First-principles data

A (1 1 0) slab of La<sub>4</sub>HfAs<sub>5</sub> (lanthanum hafnium arsenide) (I4) (13.3 Å thick layer) was studied in r²SCAN, where its average distance from each atom to its closest neighbor equals 2.859 Å, its slab thickness between the outermost nuclei equals 11.70 Å and its shortest nearest-neighbor distance equals 2.714 Å.
A (1 0 0) slab of CeNi<sub>2</sub>P<sub>2</sub> (cerium nickel phosphide) (I4/mmm) (3.9 Å thick layer) was studied in PBEsol, where its average distance from each atom to its closest neighbor equals 2.309 Å, its slab thickness between the outermost nuclei equals 2.079 Å and its shortest nearest-neighbor distance equals 2.199 Å.
Within PBEsol, a (1 1 0) slab of HfCoNiIn intermetallic (F-43m) (6.6 Å thick layer) is found to have an average distance from each atom to its closest neighbor of 2.584 Å, a slab thickness between the outermost nuclei of 4.777 Å and a shortest nearest-neighbor distance of 2.507 Å.
Within PBEsol, a (0 0 1) slab of U<sub>2</sub>RhC<sub>2</sub> (uranium rhodium carbide) (I4/mmm) (12.3 Å thick layer) is found to have an average distance from each atom to its closest neighbor of 2.216 Å, a slab thickness between the outermost nuclei of 10.45 Å and a shortest nearest-neighbor distance of 2.116 Å.
A (1 0 0) slab of Hf<sub>2</sub>Ti<sub>2</sub>BiSb (hafnium titanium bismuth antimonide) (I4mm) (4.0 Å thick layer) was studied in r²SCAN, where its average distance from each atom to its closest neighbor equals 2.804 Å, its slab thickness between the outermost nuclei equals 4.166 Å and its shortest nearest-neighbor distance equals 2.718 Å.
Within r²SCAN, a (1 1 0) slab of Ta<sub>5</sub>Nb<sub>4</sub>Pd intermetallic (P4/mmm) (9.3 Å thick layer) is found to have an average distance from each atom to its closest neighbor of 2.732 Å, a slab thickness between the outermost nuclei of 6.998 Å and a shortest nearest-neighbor distance of 2.671 Å.
Within r²SCAN, a (0 1 0) slab of Hf<sub>2</sub>PtGe<sub>2</sub> (hafnium platinum germanide) (C2/m) (4.0 Å thick layer) is found to have an average distance from each atom to its closest neighbor of 2.648 Å, a slab thickness between the outermost nuclei of 2.838 Å and a shortest nearest-neighbor distance of 2.608 Å.
The (100) surface of Nb6NiCu (I4/mmm) (4.6 Å film) was studied in r²SCAN, where its average distance from each atom to its closest neighbor equals 2.574 Å, its slab thickness between the outermost nuclei equals 2.362 Å and its shortest nearest-neighbor distance equals 2.481 Å.
The (110) surface of PuTe (Fm-3m) (8.7 Å film) was studied in PBEsol, where its average distance from each atom to its closest neighbor equals 3.065 Å, its slab thickness between the outermost nuclei equals 6.957 Å and its shortest nearest-neighbor distance equals 3.031 Å.
The (11-20) surface of CdS (R3m) (6.2 Å film) was studied in HSE06, where its average distance from each atom to its closest neighbor equals 2.480 Å, its slab thickness between the outermost nuclei equals 4.390 Å and its shortest nearest-neighbor distance equals 2.444 Å.
Within PBEsol, a (1 0 0) slab of Sc<sub>6</sub>RuCo intermetallic (I4/mmm) (11.1 Å thick layer) is found to have an average distance from each atom to its closest neighbor of 2.732 Å, a slab thickness between the outermost nuclei of 8.926 Å and a shortest nearest-neighbor distance of 2.478 Å.
A (1 0 0) slab of Hf<sub>2</sub>Ga<sub>2</sub>Al intermetallic (Fdd2) (7.0 Å thick layer) was studied in r²SCAN, where its average distance from each atom to its closest neighbor equals 2.651 Å, its slab thickness between the outermost nuclei equals 6.172 Å and its shortest nearest-neighbor distance equals 2.505 Å.